{"compound": "ScPtPdZn", "space_group": "I-4m2", "method": "DFT-HSE06", "lowest optical-branch frequency at the BZ center (negative for an imaginary mode) [cm^-1]": 99.31}
{"compound": "MgSc2Ti", "space_group": "No. 123", "method": "DFT (LDA)", "lowest optical-branch frequency at the BZ center (negative for an imaginary mode) [cm^-1]": 147.0}
{"compound": "Na2YSbO4", "space_group": "No. 10", "method": "r2SCAN+D3(BJ)", "lowest optical-branch frequency at the BZ center (negative for an imaginary mode) [cm^-1]": -203.8, "relative permittivity ε_r (electronic contribution, averaged over directions)": 4.467, "isotropically averaged refractive index n(λ → ∞)": 2.114}
{"compound": "Pt2AuAl", "space_group": "P4/mmm", "method": "optB88-vdW", "lowest optical-branch frequency at the BZ center (negative for an imaginary mode) [cm^-1]": 87.55}
{"compound": "ZrCu2Sn", "space_group": "No. 225", "method": "DFT-PBEsol", "lowest optical-branch frequency at the BZ center (negative for an imaginary mode) [cm^-1]": 128.9}
{"compound": "Sr3Sc2O5S", "space_group": "P4/mmm", "system": "+2.25% biaxial strain in the (001) plane", "method": "r2SCAN+D3(BJ)", "lowest optical-branch frequency at the BZ center (negative for an imaginary mode) [cm^-1]": -34.71, "relative permittivity ε_r (electronic contribution, averaged over directions)": 4.219, "isotropically averaged refractive index n(λ → ∞)": 2.054, "birefringence n_∥ − n_⊥ relative to the optic axis": -0.010}
{"compound": "SnCdHgZnS4", "space_group": "No. 6", "method": "DFT-r2SCAN", "lowest optical-branch frequency at the BZ center (negative for an imaginary mode) [cm^-1]": 28.24, "relative permittivity ε_r (electronic contribution, averaged over directions)": 5.772, "isotropically averaged refractive index n(λ → ∞)": 2.403}
{"compound": "Nb2AsP", "space_group": "No. 7", "system": "shear strain of +1.8% between the [100] and [010] directions", "method": "DFT-PBEsol", "lowest optical-branch frequency at the BZ center (negative for an imaginary mode) [cm^-1]": 138.2}
{"compound": "MgCd2Zn2S5", "space_group": "No. 44", "method": "PET-OMat-S (machine-learned potential)", "lowest optical-branch frequency at the BZ center (negative for an imaginary mode) [cm^-1]": 44.09}
{"compound": "Sr2Ca2Cd2P2BiSb", "space_group": "Cm", "method": "DFT-r2SCAN", "lowest optical-branch frequency at the BZ center (negative for an imaginary mode) [cm^-1]": 41.87}
{"compound": "VNi", "space_group": "No. 123", "method": "DFT-r2SCAN", "lowest optical-branch frequency at the BZ center (negative for an imaginary mode) [cm^-1]": 206.7}
{"compound": "RuTeF", "space_group": "No. 156", "method": "rVV10", "lowest optical-branch frequency at the BZ center (negative for an imaginary mode) [cm^-1]": 129.9}
{"compound": "NbPd2Al", "space_group": "P4/mmm", "system": "at 2 GPa", "method": "HISS", "lowest optical-branch frequency at the BZ center (negative for an imaginary mode) [cm^-1]": 120.0}
{"compound": "MgAu2ZnIn", "space_group": "No. 156", "method": "DFT-PBEsol", "lowest optical-branch frequency at the BZ center (negative for an imaginary mode) [cm^-1]": 60.56}
{"compound": "Sc2Mn2Ni3Ru", "space_group": "Fmmm", "method": "DFT-PBEsol", "lowest optical-branch frequency at the BZ center (negative for an imaginary mode) [cm^-1]": 44.56}
{"compound": "SrAsH", "space_group": "P21/m", "system": "+0.8% biaxial strain in the (010) plane", "method": "DFT-HSE06", "lowest optical-branch frequency at the BZ center (negative for an imaginary mode) [cm^-1]": 61.80}